Calculated properties

At the r2SCAN level, Y3In2Al (space group #65) shows a permittivity at 633 nm (ε1) of -3.8 and a permittivity at 633 nm (ε2) of 27. At the r2SCAN level, PtZn2 (space group #63) shows a permittivity at 633 nm (ε1) of -9.9 and a permittivity at 633 nm (ε2) of 13. At the r2SCAN+rVV10 level, LaBi2Sb2 (space group #63) shows a permittivity at 633 nm (ε1) of -4.3 and a permittivity at 633 nm (ε2) of 25. According to r2SCAN, Sc3TiNi8 (space group R3m) has a permittivity at 633 nm (ε1) of -17 and a permittivity at 633 nm (ε2) of 21. According to r2SCAN, TaNiCu2 (space group #59) has a permittivity at 633 nm (ε1) of 6.0 and a permittivity at 633 nm (ε2) of 22. According to r2SCAN, YPdAg2 (space group #139) has a permittivity at 633 nm (ε1) of -0.27 and a permittivity at 633 nm (ε2) of 16. According to r2SCAN, TiIr4Zn2Ga (space group #123) has a permittivity at 633 nm (ε1) of 11 and a permittivity at 633 nm (ε2) of 17. According to r2SCAN, V2Fe3Rh3 (space group #47) has a permittivity at 633 nm (ε1) of 8.7 and a permittivity at 633 nm (ε2) of 43. At the r2SCAN level, SrAgZn2Ge (space group Imm2) shows a permittivity at 633 nm (ε1) of 0.60 and a permittivity at 633 nm (ε2) of 17. According to r2SCAN, Heusler Pd2HfSn (space group Fm-3m) has a permittivity at 633 nm (ε1) of 2.1 and a permittivity at 633 nm (ε2) of 21. At the r2SCAN+rVV10 level, Ni2SbTe2 (space group #194) shows a permittivity at 633 nm (ε1) of -2.0 and a permittivity at 633 nm (ε2) of 27. At the r2SCAN level, Ti6RhAu (space group #200) shows a permittivity at 633 nm (ε1) of -11 and a permittivity at 633 nm (ε2) of 24. At the r2SCAN level, Mg7Au2Ga (space group #156) shows a permittivity at 633 nm (ε1) of -3.3 and a permittivity at 633 nm (ε2) of 27. At the r2SCAN level, CrMnNi2 (space group I-4m2) shows a permittivity at 633 nm (ε1) of 8.9 and a permittivity at 633 nm (ε2) of 32. According to r2SCAN, Ba3ScIn4 (space group #123) has a permittivity at 633 nm (ε1) of -6.6 and a permittivity at 633 nm (ε2) of 12. According to r2SCAN, MgPdIn (space group #62) has a permittivity at 633 nm (ε1) of -9.1 and a permittivity at 633 nm (ε2) of 14. At the r2SCAN level, ScZr5Ru6 (space group #65) shows a permittivity at 633 nm (ε1) of 3.4 and a permittivity at 633 nm (ε2) of 24. According to r2SCAN, La2MgNi2 (space group #65) has a permittivity at 633 nm (ε1) of -5.5 and a permittivity at 633 nm (ε2) of 17. According to r2SCAN+rVV10, HgSn2As2 (space group R-3m) has a permittivity at 633 nm (ε1) of 19 and a permittivity at 633 nm (ε2) of 19. According to r2SCAN+rVV10, La4SbPTe2 (space group #10) has a permittivity at 633 nm (ε1) of 8.2 and a permittivity at 633 nm (ε2) of 3.4. According to r2SCAN, Hf12Al3Sn (space group #123) has a permittivity at 633 nm (ε1) of -0.15 and a permittivity at 633 nm (ε2) of 25. According to r2SCAN, Ti2Ir3In2 (space group #166) has a permittivity at 633 nm (ε1) of 13 and a permittivity at 633 nm (ε2) of 17. According to r2SCAN, YRh2Al2 (space group #129) has a permittivity at 633 nm (ε1) of -2.8 and a permittivity at 633 nm (ε2) of 16. At the r2SCAN level, SrPd3 (space group #166) shows a permittivity at 633 nm (ε1) of -3.5 and a permittivity at 633 nm (ε2) of 20. According to r2SCAN, Sr2Pd4Sn3Bi (space group P-4m2) has a permittivity at 633 nm (ε1) of -9.3 and a permittivity at 633 nm (ε2) of 8.8. According to r2SCAN, Y2Cu6Ga (space group #164) has a permittivity at 633 nm (ε1) of -14 and a permittivity at 633 nm (ε2) of 14. According to r2SCAN+rVV10, KRhP (space group #129) has a permittivity at 633 nm (ε1) of 2.8 and a permittivity at 633 nm (ε2) of 4.4. At the r2SCAN level, Ti5Rh4Ga (space group P4/mmm) shows a permittivity at 633 nm (ε1) of 1.6 and a permittivity at 633 nm (ε2) of 16. At the r2SCAN level, Zr3GaO (space group #63) shows a permittivity at 633 nm (ε1) of 5.0 and a permittivity at 633 nm (ε2) of 17. At the r2SCAN+rVV10 level, IrNb3S8 (space group #12) shows a permittivity at 633 nm (ε1) of 5.3 and a permittivity at 633 nm (ε2) of 7.7. According to r2SCAN, BiAlAsO6 (space group P-31c) has a permittivity at 633 nm (ε1) of 4.0 and a permittivity at 633 nm (ε2) of 1.4. According to r2SCAN, La4IrIn3 (space group #123) has a permittivity at 633 nm (ε1) of -2.7 and a permittivity at 633 nm (ε2) of 21.